Computed values

compound, symmetry, case, functional, remark, result
monoclinic CCa5O11Si2, No. 14, "oxygen vacancy (V(O)), Wyck. 4e, frac. coords [0.03, 0.15, 0.62]", DD-RSH-CAM, further charges may be stable, (2+/0) CTL above the VBM 5.01 eV; (2+/0) CTL below the CBM 3.54 eV
trigonal CoF2O6S2, No. 147, T/K = 300, r²SCAN+U+rVV10, -, lattice thermal conductivity κ_L in the a direction 3.2 W/mK; b-direction phonon thermal conductivity k_ph 3.2 W/mK; lattice thermal conductivity along [001] 0.92 W/mK
Y3ZrCu4, P4/mmm, -, r2SCAN, -, paramagnetic Curie–Weiss temperature 63 K
monoclinic LaMgO6RuSr, No. 7, -, r2SCAN, -, minimum spin-wave velocity 1.7 km/s
hexagonal CCaCsFO3, No. 189, T/K = 300, r2SCAN, -, percent 4-phonon contribution to τ⁻¹ of heat-carrying phonons 9; wave-like tunneling share of κ_L in percent 18
CdCl2-type NiO2, -, positive charge carriers (holes), HSE06 + SOC, -, thermoelectric power at 900 K and a carrier density of 1e+18 cm⁻³ 842 μV K⁻¹; thermoelectric power at 900 K and a carrier density of 1e+19 cm⁻³ 644 μV K⁻¹; thermoelectric power at 900 K and a carrier density of 1e+20 cm⁻³ 445 μV K⁻¹; thermoelectric power at 900 K and a carrier density of 1e+21 cm⁻³ 248 μV K⁻¹
rhombohedral Al4Ni3Pt, No. 146, -, r2SCAN, -, platinum electric field gradient (V_zz) 0.08 ×10²¹ V/m²; asymmetry parameter of the electric field gradient at Pt 0.00
rhombohedral CoF6Ru, No. 148, -, r²SCAN+U, -, root-mean-square displacement of cobalt along the c axis at 298 K 0.093 Å; rms vibrational amplitude of cobalt in a direction perpendicular to c at 298 K 0.092 Å; root-mean-square displacement of ruthenium along the c axis at 298 K 0.079 Å; rms vibrational amplitude of ruthenium in a direction perpendicular to c at 298 K 0.084 Å; root-mean-square displacement of fluorine along the c axis at 298 K 0.119 Å; rms vibrational amplitude of fluorine in a direction perpendicular to c at 298 K 0.115 Å
tetragonal CrF6MgRb2, No. 139, -, r²SCAN+U, -, distance between the nearest magnesium and fluorine atoms 1.96 Å; distance between the nearest chromium and fluorine atoms 2.00 Å; distance between the nearest rubidium and fluorine atoms 2.86 Å
tetragonal Co2GaNb2, No. 127, -, r²SCAN + SOC, -, μ_orb of Nb (spins ∥ c) 0.006 μ_B
rhombohedral AuPd2Pt, No. 166, -, r2SCAN, -, platinum electric field gradient (V_zz) -1.89 ×10²¹ V/m²; asymmetry parameter of the electric field gradient at Pt 0.00
monoclinic AlLi2NiO4, No. 10, -, r²SCAN+U, -, m_e* (DOS) 6.3 m0; 300 K effective density of conduction-band states N_C 4e+20 cm^-3; splitting between the lowest CB and the next like-spin CB 0.03 eV; effective mass (holes) 8.3 m0; hole DOS effective mass 9.7 m0; valence band effective density of states N_v at 300 K 7.6e+20 cm^-3
hexagonal IrRu3, No. 194, -, r2SCAN, -, asymmetry parameter of the electric field gradient at Ru 0.56; iridium electric field gradient (V_zz) -1.97 ×10²¹ V/m²; asymmetry parameter of the electric field gradient at Ir 0.00
orthorhombic IrSb2Sr, No. 63, -, r²SCAN+rVV10, -, iridium electric field gradient (V_zz) -8.44 ×10²¹ V/m²; asymmetry parameter of the electric field gradient at Ir 0.17
Ca8IrAu2, Cm, -, r2SCAN, -, size of the Au NMR quadrupolar coupling C_Q 239 MHz; highest Au NQR frequency 131 MHz
monoclinic FeIrPt2Rh4, No. 10, -, r²SCAN + SOC, -, Fe orbital magnetic moment (spin quantization axis along [−0.21 0 1]) 0.091 μ_B; Fe orbital magnetic moment (spin quantization axis along [1 0 0.15]) 0.059 μ_B
triclinic C18H14BrN3O2S, No. 2, -, r²SCAN+rVV10 shifted to the HSE06 gap, -, constringence 8.5
monoclinic Ag2CdS3SeSn, No. 8, fluorine incorporated on the selenium sublattice (F(Se)), HSE06, further charges may be stable, (+/-) CTL above the VBM 1.06 eV; (+/-) CTL below the CBM 0.06 eV
SrMgAgAu, R3m, 197Au Mössbauer spectrum, r2SCAN, -, Au quadrupole splitting 2.17 mm/s; gold electric field gradient (V_zz) 20.4 ×10²¹ V/m²; asymmetry parameter of the electric field gradient at Au 0.00
YSc5N6, C2/m, "C on N's site, site 4i at 0.26 0 0.74", HSE06, -, (0/-) CTL above the VBM 0.39 eV; (0/-) CTL below the CBM 0.56 eV
trigonal Ba3O9Ta2Zn, No. 164, positive charge carriers (holes), HSE06 + SOC, -, thermoelectric power at 600 K and a carrier density of 1e+18 cm⁻³ 829 μV K⁻¹; thermoelectric power at 600 K and a carrier density of 1e+19 cm⁻³ 631 μV K⁻¹; thermoelectric power at 600 K and a carrier density of 1e+20 cm⁻³ 433 μV K⁻¹; thermoelectric power at 600 K and a carrier density of 1e+21 cm⁻³ 237 μV K⁻¹
orthorhombic O3RbV, No. 57, T/K = 300, r2SCAN, -, percent 4-phonon contribution to τ⁻¹ of heat-carrying phonons 15; wave-like tunneling share of κ_L in percent 16
beta-B3Si, -, "carbon incorporated on the silicon sublattice (C(Si)), Wyck. 8i, x/a = 0.23, y/b = 0.25, z/c = 0.56", HSE06, further charges may be stable, (0/-) CTL above the VBM 1.66 eV; (0/-) CTL below the CBM 0.52 eV
Ir2ZnB2, I4/mmm, electrons, HSE06 + SOC, -, thermoelectric power at 900 K and a carrier density of 1e+18 cm⁻³ 19 μV K⁻¹; thermoelectric power at 900 K and a carrier density of 1e+19 cm⁻³ 19 μV K⁻¹; thermoelectric power at 900 K and a carrier density of 1e+20 cm⁻³ 15 μV K⁻¹; thermoelectric power at 900 K and a carrier density of 1e+21 cm⁻³ -22 μV K⁻¹
orthorhombic CaLaPtZn, No. 38, -, r2SCAN, -, platinum electric field gradient (V_zz) -31.2 ×10²¹ V/m²; asymmetry parameter of the electric field gradient at Pt 0.73
triclinic Ag2AuCl8Mn, No. 2, 197Au nuclear gamma resonance (NGR) spectrum, r2SCAN, -, Au quadrupole splitting -0.66 mm/s; gold electric field gradient (V_zz) -5.91 ×10²¹ V/m²; asymmetry parameter of the electric field gradient at Au 0.57
monoclinic Bi3ScSe6, No. 11, electron carriers, r²SCAN + SOC, "The undoped crystal's own electrons and holes change the coefficient by 10 μV/K or more up to 10¹⁹ per cm³ at 600 K and up to 10¹⁹ at 900 K, and the second set's often at heavier doping and lower temperature too. Those values hang on the gap, and on giving electrons and holes the same relaxation time. r2SCAN usually makes a gap too narrow. HSE06 gives these bands a gap of 0.56 eV", thermoelectric power at 600 K and a carrier density of 1e+21 cm⁻³ -15 μV K⁻¹
orthorhombic IrMo5V6, No. 71, 193Ir nuclear gamma resonance (NGR) spectrum, r2SCAN, -, Ir quadrupole splitting 0.15 mm/s; iridium electric field gradient (V_zz) 0.96 ×10²¹ V/m²; asymmetry parameter of the electric field gradient at Ir 0.40
tetragonal Co2PtTi3, No. 123, -, r²SCAN + SOC, -, magnetocrystalline anisotropy coefficient 0.042 MJ/m³; magnetocrystalline anisotropy energy 0.011 meV per magnetic atom
tetragonal Ni2Se4W, No. 121, -, r²SCAN+rVV10, -, root-mean-square displacement of nickel along the c axis at 298 K 0.161 Å; rms vibrational amplitude of nickel in a direction perpendicular to c at 298 K 0.113 Å; root-mean-square displacement of tungsten along the c axis at 298 K 0.117 Å; rms vibrational amplitude of tungsten in a direction perpendicular to c at 298 K 0.085 Å; root-mean-square displacement of selenium along the c axis at 298 K 0.134 Å; rms vibrational amplitude of selenium in a direction perpendicular to c at 298 K 0.119 Å
Al4SbAs3, P-43m, "Mn on Al's site, in the growth that favours it most", r²SCAN+rVV10 with HSE06 band edges, -, formation energy with the Fermi level at midgap 1.16 eV
hexagonal Br4CeH2Sc, No. 187, -, HSE06, -, computed direct gap E_g^dir 3.23 eV